Al(C2H5)F2 adsorbed at the Al-terminated γ-TiAl(110) surface by detailed balance with unit sticking on r²SCAN+rVV10//rev-vdW-DF2 (remark: the same calculation in rev-vdW-DF2 missed its lab check on binding energies; the slab's lower magnetic state isn't used) -> log10 of the desorption rate constant in s⁻¹ (200 °C) -5.5, log10 of the desorption rate constant in s⁻¹ (300 °C) -1.4, log10 of the desorption rate constant in s⁻¹ (400 °C) 1.4
bare W(110), reaction [C8H20NSi]* + Hf(NMe2)4 → NMe2* + [C8H20NSi]Hf(NMe2)3* (Hf(NMe2)4 = tetrakis(dimethylamido)hafnium) at a full inhibitor layer of butyl(dimethylamino)dimethylsilane (bound by SiMe2(nBu)(NMe2) → SiC8H20N* + ½ H2; 2.0 per nm²), 1.48 nm² cell, gas at 10 Pa by transition-state theory on rev-vdW-DF2//r²SCAN+rVV10 (remark: not checked against measurements; from a constrained structure, not a true saddle; with estimated vibrations) -> log10 of the rate constant of the reaction from the adsorbed state in s⁻¹ (250 °C) -20.7
bare Ru(0001) following oxygen adsorption, 5.3 × 10¹⁴ cm⁻² O added, surface area of 0.76 nm² per cell by r²SCAN+rVV10 (remark: this method missed its lab check on level shifts) -> work function 5.51 eV, change in work function from the unmodified surface 0.44 eV
amorphous HfO2 with 6.7 OH per nm², Al atom (bonded to 2 C and Cl, and to O of the surface) of intact adsorbed AlMe2Cl, coverage 0.84 per nm² by PBEsol ΔSCF on r²SCAN+rVV10 geometries (remark: not checked against measurements; one small patch, and a learned potential made the glass) -> core-level Al 2p3/2 binding-energy shift (relative to Al bonded to 2 C and Cl in gaseous AlMe2Cl) -3.02 eV